Calculated properties

crystal, space group, system, method, result, experiment
SrGeSSe, "P4/mmm, no. 123", -, DFT-HSE06, density ρ 4.395 g cm⁻³; mean nearest-neighbour distance 2.905 Å; lattice parameter along the a axis 4.200 Å; c 5.809 Å; average Ge-site bond length (6 nearest neighbors) 2.948 Å, -
Sr₂BaBN₃, "P4/mmm, no. 123", -, DFT-r2SCAN, density ρ 4.536 g cm⁻³; mean nearest-neighbour distance 2.023 Å; lattice parameter along the a axis 3.954 Å; c 8.557 Å; average Ba-site bond length (6 nearest neighbors) 2.840 Å, -
In₃Sc₂Au₂Zn, "P4̄m2, no. 115", -, DFT-r2SCAN, density ρ 9.354 g cm⁻³; mean nearest-neighbour distance 2.956 Å; lattice parameter along the a axis 4.418 Å; c 8.129 Å; average In-site bond length (14 nearest neighbors) 3.206 Å, -
ZrCuAg₂, "I4̄m2, no. 119", -, DFT-r2SCAN, density ρ 9.059 g cm⁻³; mean nearest-neighbour distance 2.804 Å; lattice parameter along the a axis 4.579 Å; c 6.478 Å; average Cu-site bond length (12 nearest neighbors) 2.949 Å, -
Au₃Ag₂, "Immm, no. 71", -, DFT-PBEsol, density ρ 15.93 g cm⁻³; mean nearest-neighbour distance 2.854 Å; lattice parameter along the a axis 2.854 Å; b 4.105 Å; c 14.36 Å; average Ag-site bond length (14 nearest neighbors) 3.043 Å, -
LuNbS4, C2/c, -, DFT-r2SCAN, density ρ 5.223 g cm⁻³; mean nearest-neighbour distance 2.435 Å; lattice parameter along the a axis 7.760 Å; b 13.34 Å; c 6.103 Å; cell angle beta (conventional cell) 127.1 °, -
Ti₄S₂Se₅Te, "P3m1, no. 156", -, r²SCAN+D3(BJ), density ρ 4.949 g cm⁻³; mean nearest-neighbour distance 2.519 Å; lattice parameter along the a axis 3.524 Å; c 24.27 Å; average Ti-site bond length (6 nearest neighbors) 2.542 Å, -
NiSn, "P6₃/mmc, no. 194", -, DFT-r2SCAN, density ρ 8.666 g cm⁻³; mean nearest-neighbour distance 2.562 Å; lattice parameter along the a axis 3.946 Å; c 5.042 Å; average Ni-site bond length (8 nearest neighbors) 2.583 Å, "a = 4.048, c = 5.123 Å (NiAs type)"
Hf2MoN3, Immm, -, DFT-r2SCAN, density ρ 12.28 g cm⁻³; mean nearest-neighbour distance 2.208 Å; lattice parameter along the a axis 3.137 Å; b 4.465 Å; c 9.556 Å; average Mo-site bond length (6 nearest neighbors) 2.272 Å, -
CsCl-type PdAl, -, -, DFT-r2SCAN, density ρ 7.793 g cm⁻³; mean nearest-neighbour distance 2.643 Å; lattice parameter along the a axis 3.052 Å; average Al-site bond length (8 nearest neighbors) 2.643 Å, "density = 7.812 g/cm³ (cubic, phase stable above 1128 K, X-ray), a = 3.036 Å (CsCl type, high-temperature phase)"
AlHfPd₂, "P4/mmm, no. 123", -, DFT-PBEsol, density ρ 11.11 g cm⁻³; mean nearest-neighbour distance 2.677 Å; lattice parameter along the a axis 2.981 Å; c 7.037 Å; average Al-site bond length (8 nearest neighbors) 2.602 Å, -
HfPd₃, "Pm3̄m, no. 221", -, DFT-r2SCAN, density ρ 13.10 g cm⁻³; mean nearest-neighbour distance 2.815 Å; mean bond length at the Hf site for 12-fold coordination 2.815 Å, -
Sn2SSe, Pmn21, -, r²SCAN+rVV10, density ρ 5.566 g cm⁻³; mean nearest-neighbour distance 2.687 Å; lattice parameter along the a axis 4.041 Å; b 11.38 Å; c 4.519 Å; mean bond length at the Se site for 3-fold coordination 2.758 Å, -
AgMgAsS₄, "I4̄, no. 82", -, DFT-r2SCAN, density ρ 3.516 g cm⁻³; mean nearest-neighbour distance 2.283 Å; lattice parameter along the a axis 5.540 Å; c 10.32 Å; average Mg-site bond length (4 nearest neighbors) 2.465 Å, -
A15 triniobium tin, -, under uniaxial strain of +1.6% in the [001] direction, DFT-r2SCAN, density ρ 8.821 g cm⁻³; mean nearest-neighbour distance 2.692 Å; smallest first-neighbour distance of niobium 2.558 Å; maximum distance from Nb to its first-shell neighbors 3.307 Å; strain averaged over the two transverse directions -0.654 %, "unstrained Nb3Sn (Cr3Si type, Pm-3n): density = 8.95 g/cm³"
SrZn₂PbTeSe₃, "Pm, no. 6", -, DFT-HSE06, density ρ 5.629 g cm⁻³; mean nearest-neighbour distance 2.586 Å; lattice parameter along the a axis 7.267 Å; b 4.306 Å; c 7.449 Å; cell angle beta (conventional cell) 90.05 °, -